Computed values

Calculations on an In atom (bonded to 5 O; 3.21 Å from the defect) at interstitial H (charge -1; as a hydroxyl; nearest metals Ga at 2.4 Å, Ga at 2.4 Å, Zn at 2.5 Å, In at 3.1 Å and In at 3.2 Å) in a-InGaZnO4 cooled at a rate of 3 × 10¹² K/s with r²SCAN (remark: such values missed their lab check, which had only other elements; a learned potential made the glass; metals trap two of the electrons, and in HSE06 such forms are almost never as stable as charge +1; includes a lasting rearrangement of the glass; the sign means little, as η is near 1) yield a quadrupole coupling C_Q of ¹¹⁵In of 106 MHz and a field-gradient asymmetry η of 0.94.